Within HSE06 on r²SCAN geometries, an O atom (bonded to 1 In, 1 Ga and 1 Zn; 4.00 Å from the defect) at interstitial H (charge +1; as a hydroxyl; nearest metals Zn at 2.3 Å, Zn at 2.4 Å, In at 2.6 Å, Zn at 2.7 Å and Ga at 2.9 Å) in low-density a-InGaZnO4 (ρ = 4.75 g/cm³) (remark: such values missed their lab check; a learned potential made the glass) is found to have a ¹⁷O quadrupolar coupling constant C_Q of 5.32 MHz.